According to HISS, V_As+O near the interface of Al₂O₃ and As-terminated GaAs(001) (0.7 Å deep in GaAs, interface 1, top As-terminated GaAs(001)/Al₂O₃ interface) (remark: one site in one model; a metastable level in HSE06; the same calculation in HSE06 missed its lab check) has a transition level above valence band of GaAs (0/-1) of 0.47 eV.